1. SrTiO3–SrHfO3 perovskite superlattice with (001) orientation, 3/1 superlattice, fully relaxed, space group Pc, pseudocubic axes with a ≤ b, single domain, 0 K, clamped strain: PBEsol (remark: the same calculation in r2SCAN+rVV10 missed its lab check; functionals disagree on how polar it is; the cell is polar, so this may be a frozen ferroelectric's response; its symmetry isn't settled; omits the quantum motion that keeps real SrTiO3 non-polar) permittivity between fields of ±1 MV/cm (normal to the layers) 84.4, polarization induced by 1 MV/cm (normal to the layers, in the stiffer sense) 7.23 μC/cm², energy density stored at 1 MV/cm (normal to the layers, in the stiffer sense) 3.54 J/cm³, polarization induced by 1 MV/cm (normal to the layers, in the softer sense) 7.54 μC/cm², energy density stored at 1 MV/cm (normal to the layers, in the softer sense) 3.74 J/cm³
2. a single Ta adatom on Ru(10-10): transition-state theory on r²SCAN+rVV10 with PBEsol's prefactor (remark: this method missed its lab check on barriers; the slab's magnetism may be an artefact; the prefactor is assumed, and may be tenfold off) rate per path of exchange with a surface atom (25 °C) 1.5e-18 s⁻¹, rate per path of exchange with a surface atom (100 °C) 2e-12 s⁻¹, rate per path of exchange with a surface atom (250 °C) 1.8e-05 s⁻¹, rate per path of exchange with a surface atom (400 °C) 0.14 s⁻¹
3. α-Al2O3 (R-3c, rhombohedral), tellurium at the oxygen position, M_tot = 1 μ_B at q = +1, M_tot = 0 μ_B at q = 0: DD-r²SCAN (remark: such values missed their lab check) vertical emission energy if radiative (electron capture at charge +1) 3.95 eV, vertical photoionization energy (electron release from charge 0) 6.80 eV, vertical emission energy if radiative (hole capture at charge 0) 3.35 eV, vertical photoionization energy (hole release from charge +1) 6.20 eV
4. ZrHfO4 (Pc, monoclinic), nitrogen–tungsten complex (N_{O}–W_{Hf}), polar orthorhombic phase, Hf and Zr in alternate (001) planes, charge -1, spin 1, on the O site with 2 Hf and 2 Zr at a mean 2.19 Å, about C1 symmetry, nucleus: Hf with 6 O at 2.06 to 2.24 Å and 1 N at 2.19 Å, 3.42 Å from the atom with the most spin: DD-PBE0 on HSE06 geometries (remark: hardly checked against measurements for such a metal; the isotropic part lacks core polarization) isotropic ¹⁷⁷Hf hyperfine coupling a 13.9 MHz, axial ¹⁷⁷Hf hyperfine coupling b (A∥ = a + 2b) 0.54 MHz
5. amorphous SiO2 with surface densities of 2.1 OSi(CH3)3 per nm² and 2.1 OH per nm², recoil ejection of Si(OH)2 from the surface, Si(OH)2 recoiling as a unit along the outward normal, bound to the surface by 2 Si–O bonds, its Si initially 4.83 Å below the uppermost atom, 1.45 nm² supercell at 0 K: RPBE on r²SCAN geometries (remark: not checked against measurements; a learned potential made the glass) frozen-atom removal energy (to take neutral Si(OH)2 far away with every atom frozen) 9.26 eV
6. reaction Ir(hfac)(CO)2* + O* → Ir(CO)2* + CF3C(O)2CHC(CF3)O* on Ir(211) precovered with 5.5 O per nm², 1.82 nm² cell, hfac: hexafluoroacetylacetonate: rev-vdW-DF2 (remark: the barrier may be too high, as the path starts above the reactants' lowest state; the layer rearranges into a higher form than its reference, and a lower one may exist; the search may have missed a lower arrangement of the layer; the barrier may be too low, as DFT didn't follow the whole path; DFT didn't follow the whole path) Ir-O distance in the transition state (breaking bond) 2.20 Å, C-O distance in the transition state (forming bond) 2.05 Å, magnitude of the transition state's imaginary frequency (rigid slab) 261 cm-1, net Bader charge on the adsorbate in the transition state -0.96 e, zero-point correction to the forward barrier -0.03 eV
7. regular Ge-Ge bond with 2 added F atoms near the nitrided GeO2/Ge(001) interface, in the germanium, 1.1 Å away from interface 2: HSE06 (remark: one site in one model; shallow levels aren't counted) stable charge across the gap of Ge 0.00 e
8. hafnon (HfSiO4), nitrogen–vacancy complex (N_{O}–V_{O}), ground-state structure at each charge state q: DD-r²SCAN (remark: not checked against measurements) lowest principal value of the elastic dipole (positive if it expands the crystal) (charge -1, Fermi level at the valence band top) -3.7 eV, middle principal value of the elastic dipole (positive if it expands the crystal) (charge -1, Fermi level at the valence band top) 0.2 eV, highest principal value of the elastic dipole (positive if it expands the crystal) (charge -1, Fermi level at the valence band top) 0.5 eV